[RPBE//r2SCAN+rVV10] hydroxylated monoclinic-phase HfO₂(1̄11) at 2.3 terminal plus 2.3 bridging OH per nm², reaction O-H* + O-SiH(NMe2)2* → (O)2SiH(NMe2)* + HNMe2 (later ligand exchange; following O-H* + SiH(NMe2)3 → O-SiH(NMe2)2* + HNMe2; the grafted Si is bonded to one O of the surface), 1.31 nm² cell (remark: r2SCAN+rVV10 missed its lab check on barriers; a higher saddle may lie on the way; other bonds change too; the by-product is still bonded): activation barrier for the reverse reaction, starting from the adsorbed products = 0.22 eV
[r2SCAN+rVV10] 4H-SiC(0001), with one H on each top Si atom, etch step (*C)3Si• + BCl3(g) → (*C)3SiCl + BCl2(g) (the dangling bond taking Cl from BCl3), 0.98 nm² cell (remark: on the hexagonally stacked one of this polytype's two terraces): slab HOMO energy vs. vacuum after reaction, with any gas-phase product removed = -6.28 eV, E_LUMO − E_vac of the slab (after the step, any gaseous product desorbed) = -3.46 eV, Δμ_⊥ per cell (outward positive, post-step minus pre-step surface, any gas product gone) = -0.08 e Å
[RPBE//rev-vdW-DF2] conversion of surface-bound Al(CH₃)₃F and WOF₃ into surface-bound Al(CH₃)₂F and WO(CH₃)F₃ on W(110) (remark: a pose with a barely broken bond is lower; a lower path, on which other bonds change too, may exist; further bonds break past the saddle): activation barrier from reactants adsorbed at infinite separation = 1.68 eV
[DFT-r2SCAN] In-Ga-Zn oxide (amorphous, 2:1:3 metal atomic ratio), O atom (bonded to 2 In and 2 Zn; 2.46 Å from the defect) at an O vacancy with one H 2.2 Å away (charge -1; as H on metal; the missing O was bonded to 1 Ga and 2 Zn; the metals nearest to the vacant site are In at 1.6 Å, In at 1.8 Å, Ga at 2.5 Å, Zn at 2.6 Å and Zn at 3.2 Å) (remark: such values missed their lab check; a learned potential made the glass; the structure isn't a minimum in HSE06; metals trap two of the electrons, and in HSE06 such forms are almost never as stable as charge +1; includes a lasting rearrangement of the glass): oxygen-17 quadrupolar coupling C_Q = 1.09 MHz, quadrupole asymmetry parameter η = 0.21
[harmonic transition-state theory on optB88-vdW//rev-vdW-DF2] reaction Ni(cyclo[CCHCHCHCH])(CH2CHCH2)* → Ni(CH2CHCH2)* + cyclo[CCHCHCHCH]* on Ni/Si-terminated NiSi(010) (axes b < a < c) (remark: the same calculation in rev-vdW-DF2 missed its lab check on barriers): log10 of the site-normalized backward rate constant in s⁻¹ at unit coverages, 300 °C = 2.7
[RPBE on r2SCAN+rVV10 geometries] one vanadium atom on an unsupported 1T-phase TiS₂ monolayer with one sulfur vacancy on the upper side (remark: not checked against measurements; a trap on the path costs more to leave; assumes that the spin changes freely): through-sheet diffusion barrier from above, starting at the landing site = 0.64 eV, penetration barrier from below, relative to the landing site = 1.18 eV
[harmonic transition-state theory on r2SCAN+rVV10//rev-vdW-DF2] bond-breaking step SiH(CH₃)₃* → Si(CH₃)₃* + hydrogen adatom on molybdenum (110) with a preadsorbed (CH₃)₃CN density of 2.9 nm⁻², 1.75 nm² cell (remark: the same calculation in rev-vdW-DF2 missed its lab check on clean surfaces' barriers; any barrier to entering the layer is left out; the saddle is mainly another motion than the bond's breaking; may be too fast, as any rise to the separated fragments isn't counted): base-10 logarithm of the reaction probability per incident gas molecule at 300 °C, if not blocked by the layer = -5.2
[DFT-HSE06] monoclinic ZrO₂ [P2₁/c, no. 14], Li_Zr defect, charge -2, spin 1/2, about C1 symmetry, nucleus: O with 2 Zr at 2.17 to 2.23 Å and 1 Li at 2.18 Å, with the most spin (remark: this charge is never the stable one): smallest-magnitude principal value of the ¹⁷O hyperfine tensor = 89.0 MHz, principal component of A(¹⁷O) with the second-largest magnitude = 89.7 MHz, principal component of A(¹⁷O) with the largest absolute value = -301 MHz, core-polarization contribution to the ¹⁷O isotropic hyperfine coupling constant = 111 MHz